Calculated properties

Sn<sub>2</sub>ZrF<sub>8</sub> (C2/m, No. 12), 2D slab, 1 layer by HSE06 (remark: doubtful: it includes the strain energy of another functional's geometry) => formation energy from the elements -3.0 eV atom⁻¹
GaB<sub>2</sub>P<sub>2</sub>Sb(11-20) slab (P3m1, No. 156), 9.0 Å film by r2SCAN+D4 (remark: doubtful: it includes the strain energy of another functional's geometry) => γ<sub>surf</sub> 1.0 J m⁻²
Fe<sub>5</sub>B<sub>2</sub>(100) slab (Cmmm, No. 65), 5.8 Å film by r2SCAN => γ<sub>surf</sub> 3.0 J m⁻²
Ir<sub>7</sub>Zn (Fm-3m, No. 225) by optB86b-vdW (remark: doubtful) => average DOS within approximately ±0.4 eV of the Fermi level 0.820 states/eV per atom
Hf<sub>5</sub>Si<sub>3</sub> (P6<sub>3</sub>/mcm, No. 193), Mg substitutional on Hf (Mg<sub>Hf</sub>) (15-fold site), 1 in 20 by r2SCAN => cell length a 7.850 Å, cell parameter along the c axis 5.510 Å, avg. dopant–NN distance (15 neighbors) 3.203 Å, change in average atomic volume 0.166 %
Sr4Cu4Bi3Sb (Imm2) by PBEsol => V/N 26 Å^3/atom
Mg<sub>3</sub>Sc<sub>4</sub>Al(110) slab (P4/mmm, No. 123), 4.9 Å film by vdW-DF2 => workfunction 3.8 eV
Mo<sub>5</sub>Ge<sub>3</sub>C (P6<sub>3</sub>/mcm, No. 193), W substitutional on Mo (W<sub>Mo</sub>) (8-fold site), 1 in 20 by HISS => average DOS within approximately ±0.4 eV of the Fermi level 0.474 states/eV per atom
C<sub>3</sub>NH<sub>5</sub>Br, 2D slab by HSE06 => ionization potential 7.5 eV
Ni<sub>2</sub>CuTe<sub>2</sub>S<sub>4</sub> (Cm, No. 8) by r2SCAN+D3(BJ) (remark: doubtful: the cell and its end members may not have kept one structure) => excess enthalpy over a mechanical mixture of C2/m Ni<sub>2</sub>CuTe<sub>6</sub> and C2/m Ni<sub>2</sub>CuS<sub>6</sub> 40.53 meV/atom
SiO<sub>2</sub> (P2<sub>1</sub>2<sub>1</sub>2<sub>1</sub>, No. 19) by HSEsol => computed E<sub>gap</sub> 7.4 eV; vs experiment: SiO2 (hexagonal, P3121): band gap 8.9 eV (direct)
HgZn3STe3 (P3m1), (11-20) surface, 6.4 Å film by HSE12s (remark: doubtful: it includes the strain energy of another functional's geometry) => γ<sub>surf</sub> 0.2 J m⁻²